First-principles data

Task: estimate the r2SCAN on HSE06 geometries result for substitutional tantalum on the hafnium site in HfO2 in No. 29 (charge 0, spin 1/2, about C1 symmetry, nucleus: Ta with 7 O at 2.02 to 2.25 Å, part of the defect and with the most spin) (remark: the electron may be partly the host's own).
Answer: net spin within the atom's Voronoi cell 0.677 electrons

Task: estimate the HSE06 result for the platinum interstitial in 4H-CSi (4H polytype, charge +1, spin 1/2, about C1 symmetry, nucleus: Pt with 3 C at 1.93 to 2.18 Å and 4 Si at 2.14 to 2.53 Å, part of the defect, 1.93 Å from the atom with the most spin).
Answer: net spin within the atom's Voronoi cell 0.155 electrons, PAW-sphere s spin population of the atom -0.001 electrons, p-projected spin magnetization within the atom's PAW sphere 0.002 electrons and N_d↑ − N_d↓ in the atom's PAW sphere 0.152 electrons

Task: estimate the r2SCAN on HSE06 geometries result for a hydrogen–magnesium defect pair (H_i–Mg_C) in C in No. 227 (charge +1, spin 1, about C3v symmetry, nucleus: C with 3 C at 1.47 to 1.53 Å and 1 Mg at 1.83 Å, with the most spin, mean of 3 alike).
Answer: net spin within the atom's Voronoi cell 0.380 electrons

Task: estimate the PBEsol on HSE06 geometries result for F on O's site next to La on Hf's site in HfZrO4 in Pc (polar orthorhombic phase, Hf and Zr in alternate (001) planes, charge -1, spin 1/2, on the O site with 1 Hf and 2 Zr at a mean 2.11 Å, about C1 symmetry, nucleus: Hf with 7 O at 2.05 to 2.25 Å, 3.21 Å from the atom with the most spin).
Answer: net spin within the atom's Voronoi cell 0.106 electrons

Task: estimate the HSE06 result for a selenium–selenium defect pair (Se_Si–Se_Si) in Si-I (charge +1, spin 1/2, about D3d symmetry, nucleus: Si with 4 Si at 2.35 to 2.36 Å, 3.86 Å from the atom with the most spin, mean of 6 alike) (remark: probably depends on the cell's size; sensitive to the k-mesh).
Answer: net spin within the atom's Voronoi cell 0.006 electrons and PAW-sphere s spin population of the atom 0.002 electrons

Q: What does HSE06 give for a silicon monovacancy in HfO4Si in No. 141 (charge +2, spin 2, about Cs symmetry, nucleus: Hf with 8 O at 2.06 to 2.30 Å, 4.68 Å from the atom with the most spin) (remark: a lower, rearranged state exists; the state is in doubt)?
A: The net spin within the atom's Voronoi cell is -0.019 electrons, the PAW-sphere s spin population of the atom is -0.001 electrons, the p-projected spin magnetization within the atom's PAW sphere is -0.001 electrons and the N_d↑ − N_d↓ in the atom's PAW sphere is -0.018 electrons.

Task: estimate the HSE06 result for Ni on Sn's site in rutile SnO2 in P42/mnm (charge -1, spin 3/2, about D2h symmetry, nucleus: Sn with 6 O at 2.03 to 2.09 Å, 3.68 Å from the atom with the most spin, mean of 4 alike) (remark: the ground state is unsure).
Answer: net spin within the atom's Voronoi cell 0.002 electrons, p-projected spin magnetization within the atom's PAW sphere 0.001 electrons, N_d↑ − N_d↓ in the atom's PAW sphere 0.002 electrons and atomic f spin population ρ_f (PAW sphere) 0.001 electrons

Q: What does PBEsol on HSE06 geometries give for substitutional cobalt on the aluminum site in wurtzite AlN in No. 186 (charge +1, spin 5/2, about C3v symmetry, nucleus: Co with 4 N at 1.90 Å, part of the defect and with the most spin)?
A: The net spin within the atom's Voronoi cell is 2.913 electrons.

Q: What does DD-PBE0 on HSE06 geometries give for a fluorine–calcium defect pair (F_O–Ca_Y) in bixbyite O3Y2 (charge +1, spin 1/2, on the Y site with 6 O at a mean 2.28 Å, about C1 symmetry, nucleus: Y with 6 O at 2.22 to 2.31 Å, 2.31 Å from the atom with the most spin)?
A: The net spin within the atom's Voronoi cell is -0.011 electrons.